Calculated properties

Crystal  Case  Theory  Remark  Result
α-cristobalite SiO2(101) with single silanols (one OH per surface Si) at 4.9 per nm²  reaction O-WCl4* + GeH4 → O-WHCl3* + GeH3Cl (ligand swap with a co-reactant; following O-H* + WCl5 → O-WCl4* + HCl; the grafted W is bonded to one O and one OH of the surface), 1.63 nm² cell  r2SCAN+rVV10  not checked against measurements  activation energy with respect to the adsorbed reactant 0.99 eV; apparent activation energy (TS relative to the separated reactants) 0.70 eV; activation energy of the reverse reaction starting from the adsorbed products 0.61 eV
Si(111) with every top Si atom bearing a single F  etch step (*Si)3Si• + NF3(g) → (*Si)3SiF + NF2(g) (the dangling bond taking F from NF3), 1.15 nm² cell  RPBE//r2SCAN+rVV10  r2SCAN+rVV10 missed its lab check on barriers; semilocal DFT tends to lower or remove radicals' barriers  reaction barrier with respect to the adsorbed reactant 0.03 eV; energy of the transition state relative to the isolated reactants 0.22 eV; Ea,rev (from the adsorbed products) 3.01 eV; maximum energy climb along the path through desorption, from any state to a later one 0.22 eV
clean Si(001)-2×1  reaction SiCl2(g) → SiCl2* (addition to dangling bonds; the Si atom bridges the two sites) at neighbouring atoms of two dimers in one row (bare Ge and bare Ge), 2.36 nm² cell  r2SCAN+rVV10  this method missed its lab check on barriers; a state with two lone dangling bonds may have a lower, spin-polarized form; no saddle was found  E_act, measured from the start of the reaction coordinate 0.00 eV
β-Si3N4(0001) with surface group densities of 6.0 nm⁻² (OH) and 6.0 nm⁻² (NH)  reaction AcOH → OAc* + H* (by O-H scission, opening one of the surface's Si-N bonds; AcOH = acetic acid), 1.50 nm² cell  r2SCAN+rVV10  this method missed its lab check on barriers; a higher saddle may lie on the way; a lower path may exist; the slab has a lower form  energy barrier with respect to the adsorbed state 1.84 eV; apparent barrier (transition state vs. separated reactants) 1.02 eV
amorphous HfO2 with 6.7 OH per nm²  reaction BuCCH → C6H9* + H* (by C-H scission; BuCCH = 1-hexyne), 1.19 nm² cell  optB88-vdW//r2SCAN+rVV10  r2SCAN+rVV10 missed its lab check on barriers; one patch of a glass that a learned potential made  energy barrier with respect to the adsorbed state 1.11 eV; apparent barrier (transition state vs. separated reactants) 0.03 eV
Mo (110), bare  reaction MoO2(acac)2 → MoO2(acac)2* (between the inhibitors; MoO2(acac)2 = bis(acetylacetonato)dioxomolybdenum) at a full inhibitor layer of bis(dimethylamino)dimethylsilane (bound by SiMe2(NMe2)2 → SiC6H17N2* + ½ H2; 2.0 per nm²), 1.54 nm² cell  rev-vdW-DF2//r2SCAN+rVV10  not checked against measurements; the adsorbed precursor is ionized, so this holds only at about one per cell; the inhibitors move aside, over an unknown barrier; the top may be a constrained point on the way into the layer  energy barrier with respect to the adsorbed state 1.38 eV
(0001) face of 4H-SiC with a single hydrogen atom on every outermost silicon  reaction Si-H* + HfCl4 → Si-Cl* + HfHCl3, 0.98 nm² cell  optB88-vdW//r2SCAN+rVV10  r2SCAN+rVV10 missed its lab check on barriers; on the hexagonally stacked one of this polytype's two terraces  energy barrier with respect to the adsorbed state 1.62 eV; apparent barrier (transition state vs. separated reactants) 1.18 eV
otherwise clean GaAs(111)A-2×2  reaction CH3* + H* → CH4(g) (recombinative desorption) at two bonded surface atoms (Ga-CH3 and As-H), 1.66 nm² cell  ωB97M-V//r2SCAN+rVV10  r2SCAN+rVV10 missed its lab check on barriers; a higher saddle may lie on the way  ΔE‡ 1.76 eV; activation energy of the reverse reaction starting from the adsorbed products 2.33 eV